Computed values

At the DFT-r2SCAN level, a H–O defect pair (Hᵢ–Oᵢ) in zinc blende Si₀.₅Ge₀.₅ (F4̄3m) (an ordered alloy, charge -1, Cs symmetry, local vibrational mode: the highest of 8, mainly a stretch of Si-H) (remark: rough, as the stretch pulls hard on its neighbours) shows a change in harmonic wavenumber upon deuteration at the defect's H site of -430.4 cm-1 and a harmonic H/D frequency ratio with the defect's H replaced by D of 1.398.
At the optB88-vdW//rev-vdW-DF2 level, Al(CH3CH(CH2)CH3) adsorbed on Al-terminated Al3Ta(110) (remark: the same calculation in rev-vdW-DF2 missed its lab check) shows a ΔEf (vs. Al(s), CH₄(g), H₂(g)) of 2.28 eV.
At the DFT-r2SCAN level, a recoiling As atom in GaAs (F-43m) (bonded to 4 Ga, 144-atom cell at 0 K, kicked along [0.32 -0.48 1], 26° from pointing at a bonded neighbour, on a line that passes 1.1 Å from the Ga atom 2.2 Å ahead, one trajectory after a recoil of 17.2 eV) (remark: not checked against measurements) shows a highest potential energy of any trajectory frame, referenced to the ideal crystal of 14.29 eV.
At the rev-vdW-DF2 on r2SCAN+rVV10 geometries level, the reaction La-O + NH3 → La-NH2 + H-O of one molecule with one La-O bond in vitreous LaAlO₃ (at one 2.37 Å bond picked for a low product, with the attacked La bonded to 6 O, and the leaving O to 4 La at angles of 96°, 115° and 138° to the bond) (remark: not checked against measurements; a learned potential made the glass; other bonds change too; the search is unsure in glasses with a metal) shows an insertion energy of the intact molecule from the gas phase to a site beside the bond in the empty glass of -0.72 eV.
According to r2SCAN+rVV10//rev-vdW-DF2, C₂H₅* decomposition to CH₃* + CH₂* on an Al-terminated γ-TiAl(110) slab (remark: not checked against measurements; the slab's lower magnetic state isn't used) has an energy change of the surface reaction, each species adsorbed on its own of -0.24 eV.
At the HSE06 on r2SCAN geometries level, an O atom (bonded to 1 Ga and 2 Zn; 2.94 Å from the defect) at an O vacancy holding one H (charge +1; as H on metal; the missing O was bonded to 2 Ga and 1 Zn; nearest metals Ga at 1.8 Å, Ga at 1.9 Å, Zn at 2.6 Å, Zn at 3.0 Å and Zn at 3.2 Å) in InGaZnO₄ in a low-density amorphous state at 5.24 g/cm³ (remark: such values missed their lab check; a learned potential made the glass) shows a ¹⁷O C_Q of 3.52 MHz.
At the DFT-PBEsol level, wurtzite AlN alloyed with Mg and Ti at 8.33% and 8.33% of the cation sites, respectively ((0001)-oriented film at 0% biaxial strain, single Al₄₀Mg₄Ti₄N₄₈ special quasirandom structure, monodomain) (remark: not checked against measurements) shows a second-order elastic constant C11 of 342 GPa, a second-order elastic constant C12 of 138 GPa, a second-order elastic constant C13 of 115 GPa, a second-order elastic constant C33 of 285 GPa and a second-order elastic constant C44 of 102 GPa.
According to LC-ωPBE-D3(BJ)/SMD//B3LYP-D4 with no outer waters, [Mn(H₂O)₆]²⁺(aq) + C₂H₃N₃(aq) ⇌ [Mn(C₂H₃N₃)(H₂O)₅]²⁺(aq) + H₂O (ligand, in any protonation state: 1,2,4-triazole) (remark: the same calculation in ωB97M-V/SMD missed its lab check; the method's mean absolute error on like measurements is 8.8 log units) has a common logarithm of the equilibrium binding constant at 25 °C of 0.6.
According to DFT-r2SCAN, an O atom (bonded to 2 In and 1 Ga; 3.17 Å from the defect) at interstitial H (charge -1; as H on metal; nearest metals In at 1.9 Å, In at 2.0 Å, In at 2.8 Å, In at 3.1 Å and In at 3.4 Å) in amorphous multicomponent oxide with In, Ga and Zn cations in a mole ratio of 2:2:1 (remark: not checked against measurements; a learned potential made the glass; usually not the lowest form at this charge; without the cell's charged background, about 0.2 eV higher per unit of positive charge; with the core hole its sign may differ) has an initial-state oxygen 1s core-electron binding energy minus its mean value in the film without defects of -0.49 eV and an O 1s BE shift (initial state only, same atom, defective minus pristine) of 0.01 eV.
According to HSE06 on r2SCAN geometries, an O atom (bonded to 3 In at 2.09 to 2.12 Å) in indium zinc oxide (amorphous, 1 In per 1 Zn) (melt-quench model no. 2, without defects) (remark: such values missed their lab check; a learned potential made the glass) has a ¹⁷O C_Q of 4.62 MHz.
According to optB88-vdW//rev-vdW-DF2, NHNH adsorbed on Ru(10-11) (remark: the same calculation in rev-vdW-DF2 missed its lab check on binding energies) has a free energy of adsorption with harmonic vibrational contributions at 200 °C and 10 Pa of -1.97 eV, a free energy of adsorption with harmonic vibrational contributions at 300 °C and 10 Pa of -1.70 eV and a free energy of adsorption with harmonic vibrational contributions at 400 °C and 10 Pa of -1.43 eV.
At the TASK on r2SCAN+rVV10 geometries level, an MFM capacitor at V = 0 (film: Pca21 HfO₂ (001), both electrodes: WN (0001) with N termination) (8-cation-layer monodomain film, abrupt interfaces, NiAs-type WN electrodes strained to match, cubic fluorite as the polarization reference) (remark: the same calculation in HSE06 missed its lab check; the electrode is strained by up to 6.7%; an electrode reconstructed) shows an electron barrier height for polarization directed away from the interface of 2.47 eV, an n-type SBH (polarization into the interface) of 5.28 eV, a hole Schottky barrier height with polarization pointing away from the interface of 3.49 eV and a Schottky barrier for holes ΦBp (P toward the contact) of 0.68 eV.
At the PBEsol ΔSCF on r2SCAN+rVV10 geometries level, a surface N atom (bonded to H and 2 Si; 0.2 Å below the surface's top heavy atom; one of 9 alike) of β-Si3N4(0001) with 6.0 Si-H and 6.0 NH per nm² (remark: its lab check passed, but had no case like this) shows a N 1s binding energy (referenced to the vacuum level, calibrated to one measured line) of 402.24 eV and a XPS chemical shift of N 1s from the substrate component of 0.62 eV.
At the rev-vdW-DF2 level, an adlayer of atomic Cl on W(110) (1.14 nm² cell) shows a Φ(θ = 7.0 nm⁻²) of 4.56 eV, an adsorbate Bader charge, averaged over the adlayer, at 7.0 adsorbates/nm² of -0.57 e, a Φ(θ = 8.8 nm⁻²) of 5.02 eV, an adsorbate Bader charge, averaged over the adlayer, at 8.8 adsorbates/nm² of -0.54 e, a Φ(θ = 10.5 nm⁻²) of 5.14 eV and an adsorbate Bader charge, averaged over the adlayer, at 10.5 adsorbates/nm² of -0.52 e.
According to ωB97M(2)//PBE0-D3(BJ), the gas-phase reaction MoF5I → MoF5 + I has a bond dissociation enthalpy (BDE) at 298 K of 67.4 kJ mol⁻¹.
At the DFT-r2SCAN level, interstitial hydrogen in amorphous indium gallium zinc oxide (In:Ga:Zn = 1:3:2) (realization no. 2 of the 168-atom cell, electron chemical potential at the CBM, atomic reference ½H₂) (remark: a learned potential made the glass; the activation energy is too high, to judge by measurements) shows a ΔEf(min) + ΔEm(long-range) for charge state +1 of 0.42 eV.
At the RPBE//rev-vdW-DF2 level, the reaction SiBr3Cl* → SiBr2Cl* + Br* on Si-terminated TiSi(210) (axes b < c < a) (remark: not checked against measurements) shows an energy change of the surface reaction, each species adsorbed on its own of -1.50 eV.
At the r2SCAN + T-matrix and Boltzmann transport level, Er on C's site in 4H-SiC (P63mc) (4H polytype, quasi-cubic (k) C site, charge +2, 1 unpaired electron, Er relaxed off the site, no free-carrier scattering, 1e20 defects/cm³, averaged over directions) (remark: this method missed its lab check on dopants that give free carriers; the defect's scattering is probably a little low; leaves out scattering by the defect's spin or reorientation) shows a lattice thermal conductivity κL at room temperature including only the force-constant perturbation of the defect of 167 W/m-K.
According to DFT-r2SCAN, S substituting for Si at the Σ9 (221)[1-10] symmetric tilt grain boundary in fluorite CoSi2 (areal solute density 1/1.27 nm⁻²) (remark: not checked against measurements) has a solute binding energy at the most stable site relative to a substitutional site in bulk CoSi₂, negative if bound of -0.81 eV.
According to HSE06 on r2SCAN geometries, an O atom (bonded to 4 Zn; 3.94 Å from the defect) at interstitial H (charge -1; as H on metal; nearest metals Zn at 1.6 Å, Zn at 1.7 Å, Zn at 3.2 Å, Zn at 3.2 Å and Zn at 3.2 Å) in gallium zinc oxide (amorphous, 1 Ga per 5 Zn) (remark: such values missed their lab check; a learned potential made the glass; usually not the lowest form at this charge) has a ¹⁷O C_Q of 2.90 MHz.
According to harmonic transition-state theory on rev-vdW-DF2, the reaction Ti(CH3CH(CH3)O)2N* + H* → Ti(CH3CH(CH3)O)N* + CH3CH(CH3)OH* on N/Ti-terminated TiN(100) (remark: this method missed its lab check on barriers; the saddle is only one stage's, and another may be higher; DFT didn't follow the whole path) has a log10 of the forward rate constant in s⁻¹ at 200 °C, per site at unit coverages of -8.3, a log10 of the forward rate constant in s⁻¹ at 300 °C, per site at unit coverages of -4.6 and a log10 of the forward rate constant in s⁻¹ at 400 °C, per site at unit coverages of -2.0.
According to ωB97X-D3(BJ), gaseous RuCl3 (name: ruthenium trichloride) has a shortest central atom–ligand distance d(Ru–Cl) of 2.157 Å, a longest center-to-ligand Ru–Cl distance of 2.199 Å, a smallest Cl–Ru–Cl valence angle of 105 deg and a max. bond angle Cl-Ru-Cl of 151 deg.
According to PBE0-D3(BJ)//ωB97X-D3(BJ), the gas-phase dissociative ionization e⁻ + SbH2Ph → SbH2 + Ph⁺ + 2 e⁻ (remark: not checked against measurements) has a thermochemical threshold at 0 K of 10.99 eV.
According to ωB97M-V//r2SCAN+rVV10, the etch step *Hf + *NH2 + HCl(g) + H2O(g) → *Hf-Cl + H2O(g) + NH3(g) (HCl turning NH2 into NH3, with H2O as the proton's relay) on aminated m-HfO₂(001) with 3.8 bridging NH₂ and 3.8 bridging OH per nm² (surface unit cell of 1.06 nm²) (remark: not checked against measurements; a barrierless path may exist; a better way to the gas may need less; a lower path may exist; the barrier may be largely the molecule's release from another site; the surface is metastable, as it has a lower form) has an overall activation barrier including product desorption (maximum energy increase from any state to a subsequent one) of 1.64 eV.
At the HISS level, C on Si's site near the interface of nitrided SiO2 on 4H-SiC(11-20) (2.3 Å into the 4H-SiC from interface 2, at a site bonded to 3 C + 1 N) (remark: one site in one model; one charge is only metastable; the same calculation in HSE06 missed its lab check) shows an Et − Ev (+1/0), 4H-SiC of -0.04 eV and an Et − Ev (-1/-2), 4H-SiC of 3.83 eV.
According to HSE06 + Boltzmann transport with a constant mean free path, tetragonal BaHg₂Tl₂ (P4₂/mnm) (structure optimized with r2SCAN) (remark: not checked against measurements) has a transverse orbital magnetoresistance Δρ/ρ at Bλ = 100 T nm (averaged over three axes) of 3.7 %, a transverse orbital magnetoresistance Δρ/ρ at Bλ = 1000 T nm (averaged over three axes) of 62 %, a three-axis-averaged longitudinal orbital magnetoresistance at Bλ = 100 T·nm of 2.1 % and a three-axis-averaged longitudinal orbital magnetoresistance at Bλ = 1000 T·nm of 25 %.
According to B2GP-PLYP-D3(BJ)//ωB97X-D3(BJ), the gas-phase dissociative ionization e⁻ + LaCl2Br → LaClBr + Cl⁺ + 2 e⁻ (remark: not checked against measurements) has a thermochemical threshold at 0 K of 18.12 eV.
According to ωB97M-V//ωB97X-D3(BJ), the gas-phase ion-pair formation e⁻ + SiH3(tBu) → SiH3⁻ + tBu⁺ + e⁻ (remark: not checked against measurements) has a thermochemical threshold at 0 K of 8.55 eV.
According to RPBE on rescaled r2SCAN geometries, fluorine trapped by the nitrogen vacancy in cubic HfN (Fm3̄m) (F in 6-fold Hf coordination) (remark: not checked against measurements) has a binding energy of interstitial fluorine to the vacancy excluding ZPE (positive for attraction) of 2.22 eV and a F–vacancy binding energy (relative to interstitial F, positive for attraction, with r2SCAN ZPE correction) of 2.29 eV.
At the r2SCAN+rVV10 level, the reaction H2(g) → H* + H* (dissociative adsorption; H goes to the Al adatom and H to the N rest atom) at an adatom and the nearest rest atom (bare Al and bare N) on clean Al-adatom AlN(0001̄)-(2×2) surface (surface cell area 1.00 nm²) (remark: this method missed its lab check on barriers) shows an activation energy from the adsorbed state of 0.39 eV, a transition-state energy relative to the separated reactants of 0.19 eV and a reverse barrier of 2.76 eV.
According to B2GP-PLYP-D3(BJ)//ωB97X-D3(BJ), the gas-phase dissociative electron attachment e⁻ + HNEt2 → NEt2 + H⁻ (parent molecule: diethylamine) (remark: not checked against measurements) has a thermochemical threshold at 0 K of 3.37 eV.
At the G₀W₀@r2SCAN + r2SCAN relaxation energies level, a substitutional Rh impurity at the Si site (RhSi) in tetragonal ordered Ge₀.₂₅Si₀.₇₅ (P4̄m2) (ordered alloy, 1c site with 4 Si nearest neighbors at an average distance of 2.36 Å) (remark: less sure for a partly filled d or f shell; not converged with the cell's size; not checked against measurements) shows a (+1/0) defect level above the top of the valence band of 0.51 eV and an acceptor ionization energy (0/-1) of 0.81 eV.